Calculated properties

Crystal & Symmetry & Case & Functional & Remark & Result \\
\hline
Si$_{28}$B$_{6}$P$_{4}$O$_{75}$ glass (a borophosphosilicate with Si, B and P in the atomic proportions 14:3:2) & - & reaction P-O + NH3 → P-NH2 + H-O of one molecule with one P-O bond, at one 1.58 Å bond picked for a low transition state and for a low product, with the attacked P bonded to 4 O, and the leaving O to 1 P and 1 Si at an angle of 122° to the bond & PBE0-D3(BJ) on r2SCAN+rVV10 geometries & the same calculation in r2SCAN+rVV10 missed its lab check on reaction energies; the glass is a bond-switching model; other bonds change too & energy of the product minus that of the free molecule plus the empty glass -0.66 eV \\
orthorhombic Ni$_{2}$Si (nickel silicide) & #62 & cobalt at the nickel position, 4c Ni position, closest atom Si at 2.29 Å & r2SCAN + defect scattering theory & not checked against measurements & Δρ$_{0}$,avg/c in the dilute limit 3.92 μΩ cm per at.%; Δρ$_{0}$,a/c in the dilute limit 2.63 μΩ cm per at.%; b-axis residual resistivity per atomic percent in the dilute limit 4.44 μΩ cm per at.%; dilute-limit defect resistivity per at.% for current along c 4.69 μΩ cm per at.% \\
SiH$_{4}$(ads) → SiH$_{3}$(ads) + H(ads) on hexagonal MoSi$_{2}$(10$\bar{1}$1) (Si termination) & - & - & rev-vdW-DF2 & the saddle is mainly another motion than the bond's breaking & stretched Si-H bond length in the TS geometry (bond breaking) 1.51 angstrom; magnitude of the imaginary frequency at the transition state in the rigid-slab approximation 75 cm-1; q$_{Bader}$(ads) at the TS -0.02 e; ZPE correction to the forward barrier -0.01 eV \\
ZrO$_{2}$ (polar orthorhombic Pca2₁) doped with Y on 6.25% of the cation sublattice and charge-balanced by vacancies on 1.56% of O sites & - & uniform cation-plane-crossing switching path through Pbcm (oxygen crosses), (001) film, ε$_{biax}$ = +3%, one quasirandom Zr$_{30}$Y$_{2}$O$_{63}$ cell & HSE06 on r2SCAN+rVV10 geometries & not checked against measurements & ΔE$_{sw}$ (switching barrier) 190.9 meV per formula unit \\
amorphous In-Ga-Zn oxide (In:Ga:Zn = 1:3:2) & - & metal with a share of the trapped electrons at an O vacancy holding one H (charge -1; with two electrons trapped on metals) & HSE06 ΔSCF on r2SCAN geometries & not checked against measurements; a learned potential made the glass; without the cell's charged background, about 0.2 eV higher per unit of positive charge; some sites may ionize in a larger cell; some sites aren't minima in HSE06; some sites include a lasting rearrangement of the glass; most sites are probably less stable than at charge +1 & avg. ΔBE(Ga 2p) (14 Ga sites, vs. mean Ga BE of the defect-free film) -0.61 eV; minimum Ga 2p core-level shift (CLS) across 14 Ga sites, referenced to the mean Ga binding energy in the defect-free film -1.42 eV; Ga 2p binding energy minus its mean over Ga atoms in the defect-free film, highest of 14 sites where the atom in question is Ga 0.08 eV \\
antipolar orthorhombic (Pbca) ZrO2 with Gd on 6.25% of the cation sites and compensating vacancies on 1.56% of the O sites & - & clamped to the polar phase's (111) plane at +1% biaxial strain, in its own lowest orientation, one quasi-random Zr30Gd2O63 cell & r2SCAN+rVV10 & not checked against measurements & smallest of the three pseudocubic lattice parameters 5.083 angstrom; intermediate-length cell edge in the pseudocubic setting 5.138 angstrom; longest cell edge in the pseudocubic setting 5.292 angstrom \\
crystalline silicon (Fd-3m) with 7.7×10²⁰ cm⁻³ of thallium impurities occupying 1.56% of the lattice sites & - & regularly spaced neutral dopants, constrained to the pristine r2SCAN cell, no SO coupling & HSE06 on r2SCAN geometries & not checked against measurements & penetration of the Fermi level into the valence band of the impurity-free host with as many holes in a uniform negative background 0.259 eV \\
cubic rocksalt (B1) ZnO with 8.33% strontium substitution on the cation sublattice & - & zero external stress, random alloy modelled by one Zn$_{44}$Sr$_{4}$O$_{48}$ SQS & LDA & not checked against measurements & cell parameter a 4.309 angstrom \\
amorphous InGaZnO_x (In/Ga/Zn molar ratio 1/2/1) & - & O atom (bonded to 3 Ga; 2.72 Å from the defect) at an O vacancy (charge 0; the missing O was bonded to 3 Ga; nearest metals Ga at 1.6 Å, Ga at 1.8 Å, Ga at 2.4 Å, Zn at 2.7 Å and Ga at 3.5 Å) & r2SCAN & such values missed their lab check; a learned potential made the glass & C_Q (e²qQ/h) of ¹⁷O 5.45 MHz; electric field gradient asymmetry parameter 0.06 \\
reaction Ir(MeCp)(chd)* → Ir(cyclo[C(CH2)CHCHCHCH])(chd)* + H* on Ir(111) precovered with 1.2 (MeCp) per nm² & - & 1.61 nm² cell, chd: 1,3-cyclohexadiene & optB88-vdW//rev-vdW-DF2 & the same calculation in rev-vdW-DF2 missed its lab check on clean surfaces' barriers; any barrier to entering the layer is left out & apparent activation energy relative to the gas-phase reactant -0.20 eV \\
α-quartz SiO2(10-10) with 7.6 vicinal silanols per nm² & - & etch step (*O)3Si(OH) + HF(g) → (*O)3SiF + H2O(g) (HF replacing OH), 1.31 nm² slab model & r2SCAN+rVV10 & - & calculated E$_{g}$ of the thin slab before reaction, surface states included 6.44 eV; calculated electronic gap of the thin product slab (surface states included, no gas-phase products present) 6.31 eV \\
the gas-phase dissociation AlMe(OtBu) → AlMe + OtBu & - & - & r2SCAN-D4//ωB97X-D3(BJ) & not checked against measurements & bond dissociation energy at 0 K 3.58 eV \\
B at the Σ11 (113)[1$\bar{1}$0] symmetric tilt grain boundary in bcc Mo & - & most energetically favourable interstice, solute density of one atom per 0.99 nm² & r2SCAN & this method missed its lab check & solute trapping energy relative to an interstitial site in bulk Mo, negative if trapped -3.75 eV \\
otherwise clean Si(001)-(2×1) with one subsurface C atom directly below the reaction site & - & reaction PH2* → PH* + H* (decomposition of an adsorbed fragment; the group's H moves to a surface Si atom that is three or more bonds from its site, and its P atom bonds to a surface Si atom that is two bonds from its site) at the two atoms of one dimer (Si-PH2 and Si-H), lateral cell area of 2.36 nm² & HSE06-D3(BJ)//r2SCAN+rVV10 & r2SCAN+rVV10 missed its lab check on barriers & forward barrier from an intermediate state 0.88 eV; reverse activation energy 2.07 eV \\
an O vacancy near the interface of amorphous HfO2 on amorphous In3GaZn2O8 & - & 0.1 Å into the amorphous HfO2 from interface 1 & TASK & one site in one model; one charge is only metastable; a lower structure may be missing; the same calculation in HSE06 missed its lab check & +2/0 CTL referenced to the VBM of amorphous In$_{3}$GaZn$_{2}$O$_{8}$ 2.73 eV \\
freestanding (001)-oriented brookite (Pbca) TiO$_{2}$ film 10 cation layers thick & - & orientation given in the axes of a 9.2 × 5.4 × 5.1 Å cell, both faces clean & one-shot HSE06 on r2SCAN+rVV10 orbitals and geometries & not checked against measurements; one-shot gaps come out too wide in this compound; the k-mesh can miss a band edge & electron affinity χ (two-surface average) 3.92 eV; calculated E$_{gap}$ (counting any surface states) 4.28 eV \\
interstitial atom of Ni sitting inside the free-standing GaSe monolayer & - & - & dielectric-dependent range-separated hybrid r2SCAN & such values missed their lab check & E(+1/0) - E$_{VBM}$ 1.46 eV; E$_{CBM}$ - E(+1/0) 2.27 eV; (+1/0) charge transition level relative to the vacuum level -5.33 eV; E(0/−1) - E$_{VBM}$ 3.43 eV; E$_{CBM}$ - E(0/−1) 0.30 eV; (0/-1) charge transition level relative to the vacuum level -3.36 eV \\
γ-TiAl & - & r²SCAN geometry & PBEsol & - & areal ballistic conductance for transport normal to the (001) plane 0.730 ×10¹⁵ S/m²; areal ballistic conductance for transport normal to the (100) plane 0.871 ×10¹⁵ S/m²; areal ballistic conductance for transport normal to the (110) plane 0.878 ×10¹⁵ S/m²; areal ballistic conductance for transport normal to the (101) plane 0.871 ×10¹⁵ S/m²; areal ballistic conductance for transport normal to the (111) plane 0.877 ×10¹⁵ S/m² \\
single Mo adatom on Ru(0001) with 0.25 ML Bi substituted into the top layer & - & - & transition-state theory on RPBE & not checked against measurements; the adatom is metastable, as it's lower once it enters or rearranges the surface; the clean slab's structure differs between functionals; the added element's arrangement is assumed; the prefactor is assumed, and may be tenfold off & Γ$_{ex}$ per path for adatom exchange with a surface atom at 25 °C 0.0048 s⁻¹; Γ$_{ex}$ per path for adatom exchange with a surface atom at 100 °C 6.6 s⁻¹; Γ$_{ex}$ per path for adatom exchange with a surface atom at 250 °C 27000 s⁻¹; Γ$_{ex}$ per path for adatom exchange with a surface atom at 400 °C 2.8e+06 s⁻¹ \\
the product complex of the gas-phase abstraction WOCl4 + CH3 → WOCl3 + CH3Cl & - & doublet & ωB97M-V//ωB97X-D3(BJ) & not checked against measurements; strong spin-orbit coupling is left out & H(298 K) − ΣH(free reactants, 298 K) -138.3 kJ mol⁻¹ \\
gas-phase reaction SiHMe(OEt)2 + HF → SiHMeF(OEt) + EtOH & - & - & ωB97M-V//PBE0-D3(BJ) & not checked against measurements & 298 K reaction enthalpy -41.1 kJ mol⁻¹; Δ$_{r}$G (298 K, 1 bar) -51 kJ mol⁻¹; Δ$_{r}$G (500 K, 1 bar) -58 kJ mol⁻¹; Δ$_{r}$G (700 K, 1 bar) -65 kJ mol⁻¹ \\
amorphous InGaZnO4 of low density (4.75 g/cm³) & - & O atom (bonded to 1 In, 1 Ga and 2 Zn at 1.93 to 2.15 Å), defect-free, quenched sample 4 & r2SCAN with semicore states & such values missed their lab check; a learned potential made the glass & C_Q (e²qQ/h) of ¹⁷O 1.92 MHz \\
TaN (50$\bar{5}$2) twin boundary (WC type) & - & - & LAK + Landauer transport & the same calculation in r2SCAN missed its lab check on pure metals' clean boundaries; a lower structure may exist; sensitive to the cell, as the crystal has few channels & resistance–area product (RA) 173 fΩ m²; ⟨R⟩, average electron reflection probability 82.8 %; Landauer conductance per unit area 0.004800 ×10¹⁵ S/m² \\
Y- and Mo-codoped o-ZrO$_{2}$ (Pca2₁), Y at 12.5% and Mo at 6.25% of the cation sublattice & - & unstressed, one Zr$_{26}$Y$_{4}$Mo$_{2}$O$_{64}$ SQS, +P to −P along the lowest unconstrained path located, 32 f.u. switched & r2SCAN & not checked against measurements; the path passes a structure below both polar states; its saddle is one of uniform reversal & ΔE$_{sw}$ (switching barrier) 8.2 meV per formula unit \\
stack of α-In2Se3-type Ga2Se3 (fourfold side down), α-In2Se3-type Ga2Se3 (fourfold side up) and α-In2Se3-type Ga2Se3 (fourfold side down) (bottom to top) in AbBcA BcAaB AbBcA stacking & - & stacking sequence read from the bottom up, capital letters denote anions & HSE06 on r2SCAN+rVV10 geometries & not checked against measurements & calculated E$_{gap}$ 1.61 eV \\
aqueous cleavage of the Sc-N bond of Sc(OH)2(H2O)-NHSc(OH)2(H2O) (a cluster model of ScN) by H2O2 (keeping its O-O bond) & - & 3 additional explicit water molecules, 1 M etchant, pathway in which the metal first binds the incoming group & ωB97M-V/SMD//B3LYP-D4 & this method missed its lab check; includes the metal's uptake of water; the metal may hold too few waters; forms with a further bridge, which can be much lower, were left out & Gibbs free energy change from the separated reactants to the product complex at 25 °C -104.1 kJ mol⁻¹ \\
monoclinic HfO$_{2}$ & #14 & tin at the hafnium position neighboring fluorine at the oxygen position, charge -1, on the O site with 3 Hf at 2.04 to 2.14 Å, atom: Sn with 6 O at 2.12 to 2.66 Å and 1 F at 2.38 Å, part of the defect & r2SCAN & - & Sn Bader charge q (ground state) 1.55 e \\
decomposition of surface-bound CH into carbon and H adatoms on Rh(111) & - & - & rev-vdW-DF2 & not checked against measurements & reaction energy E$_{rxn}$, non-interacting separate adsorbates 0.28 eV \\
wurtzite GaN & P63mc & F on N's site next to a vacancy of Ga, charge 0, spin 1/2, about C1 symmetry, nucleus: N with 4 Ga at 1.94 to 1.96 Å, 2.98 Å from the atom with the most spin & r2SCAN on HSE06 geometries & in a test radical the isotropic part was over 25% off the all-electron value & isotropic ¹⁴N hfcc 4.78 MHz; nitrogen-14 anisotropic hyperfine parameter (A∥ − a)/2 2.04 MHz \\
(Ca, Si)-codoped w-AlN with Ca on 4.17% and Si on 4.17% of cation sites & - & zero stress, single Al$_{44}$Ca$_{2}$Si$_{2}$N$_{48}$ SQS, monodomain state & r2SCAN+rVV10 & this method missed its lab check & piezoelectric strain coefficient d$_{33}$ 5.5 pm/V; piezoelectric strain coefficient d$_{31}$ -2.3 pm/V; piezoelectric strain coefficient d$_{15}$ -3.0 pm/V; clamped-film piezoelectric coefficient d33,f along c 4.09 pm/V \\
(Zn, V)-codoped w-AlN with Zn on 8.33% and V on 4.17% of cation sites & - & zero stress, single Al$_{42}$Zn$_{4}$V$_{2}$N$_{48}$ SQS, monodomain state & HSE06 & not checked against measurements & stiffness coefficient C11 380 GPa; stiffness coefficient C12 138 GPa; stiffness coefficient C13 111 GPa; stiffness coefficient C33 356 GPa; stiffness coefficient C44 112 GPa \\
an isolated pair of neutral V and Fe atoms & - & lowest electronic state found, classical scattering by the repulsive part of the potential, by centre-of-mass energy & scalar-relativistic r2SCAN & not checked against measurements & transport cross-section σ$_{tr}$ at E = 100 eV 2.78 Å²; transport cross-section σ$_{tr}$ at E = 300 eV 1.77 Å²; transport cross-section σ$_{tr}$ at E = 1000 eV 0.990 Å²; transport cross-section σ$_{tr}$ at E = 3000 eV 0.509 Å² \\